With r2SCAN+D4, we obtain for In3B2PAs4 [Imm2] a mean density of states in a window of roughly ±0.2 eV centred on EF of 0.029 states/eV per atom.
Calculations on P substituting for Se (site 2 of 2) in Sc4BiAsSe2 [P2/m] (1 in 8) with r2SCAN+SOC (remark: doubtful: it includes the strain energy of another functional's geometry) yield a substitution energy E_sub of -0.15 eV.
With DFT-PBEsol, we obtain for As substituting for Se in a sheet of Th2S2SeH2 (1 in 4) a total spin magnetic moment of the cell of 1 Bohr magnetons and a max. atomic spin moment ms of 0.270 Bohr magnetons.
With r2SCAN+rVV10, we obtain for At2Br [C2] (remark: doubtful: it includes the strain energy of another functional's geometry) a formation energy per atom of -0.44 eV atom⁻¹.
Calculations on a (110) slab of Ni4PtFeMn4 [P4mm] (thickness t = 8.2 Å) with DFT-PBEsol yield a γ_surf of 2.09 J/m^2.
Calculations on a (100) slab of Sc5CO5 [C2/m] (thickness t = 9.4 Å) with AM05 yield a calculated bandgap of 0.00 eV.
With DFT-PBEsol, we obtain for a (11-20) slab of Cu2AgSr [R3m] (thickness t = 4.3 Å) a mean density of states in a window of roughly ±0.2 eV centred on EF of 0.398 states/eV per atom.
Calculations on BiCu2Sc2 [P4/mbm] with MACE-MPA-0 (machine-learned potential) yield a C44 of 38.29 GPa, a Poisson's ratio (Voigt–Reuss–Hill average) of 0.317, a longitudinal sound velocity vl (polycrystalline) of 3.988 km/s, a transverse sound velocity vt of the polycrystalline aggregate of 2.063 km/s and an elastic Debye temperature θD of 256.8 K.
Calculations on the (11-20) surface of Mg2LaAs2 [P-3m1] (10.9 Å film) with DFT-r2SCAN yield an electron work function of 2.91 eV.
Calculations on Ni9Y2Mg [R3m] with DFT-r2SCAN yield a C13 of 90.46 GPa, a C33 of 258.4 GPa, a C44 of 63.27 GPa, a max. atomic spin moment ms of 0.412 Bohr magnetons, a Poisson's ratio (Voigt–Reuss–Hill average) of 0.306 and a longitudinal sound velocity vl (polycrystalline) of 5.600 km/s.
With DD-RSH-CAM+SOC, we obtain for Se substituting for S (next to 4 Bi) in CsCuBi2S4 [P21/m] (1 in 16) (remark: doubtful: the cells may differ in a second way, such as a distortion that only some of them made, so their differences needn't come from the stated change) a calculated max. energy gap near EF of 0.760 eV and a calculated occupied-unoccupied gap of 0.760 eV.
Calculations on SrZrO3 [Pnma] with DFT-r2SCAN yield an onset energy of strong light absorption (abs. coeff. 10/μm) of 4.788 eV, a reflectivity at 589 nm of 12.71 %, a refractive index at 589 nm of 2.108, an extinction coefficient κ (λ = 589 nm) of 0.000, a refractive index at 193 nm of 2.455 and an extinction coefficient κ (λ = 193 nm) of 1.055.
With rev-vdW-DF2, we obtain for Al3Te4 [C2/m] a V/N of 27.0 Å³/atom.
Calculations on a (110) slab of Al2Co3Mg [P4/mmm] (thickness t = 4.0 Å) with PBEsol+SOC yield a total magnetic moment per atom of 0.58 μB per atom.
Calculations on Y6Rh2AlIn5Ge4 [Amm2] with DFT-PBEsol yield a formation energy per atom of -0.81 eV atom⁻¹.
With DFT-HSE06, we obtain for a (10-11) slab of SrAs2O6 [P63/mcm] (thickness t = 7.9 Å) a calculated bandgap of 5.01 eV.